Q: What does vdW-DF-cx give for ScAgHfSe4 (Imma)?
A: The electron effective mass is 0.24 m_e.

Q: What does PBEsol give for LiCN (Pnma, no. 62)?
A: The electron effective mass is 1.35 m_e.

Q: What does MS0 give for ordered Sr₅N₂Se₀.₅S₁.₅ (P1, no. 1) ((010)-plane biaxial strain: -3%, cell clamped out of plane)?
A: The electron effective mass is 0.35 m_e.

Task: estimate the PBEsol result for CuAgZnBr4 (P1) (P1 order with 67% unlike pairs).
Answer: electron effective mass 0.23 m_e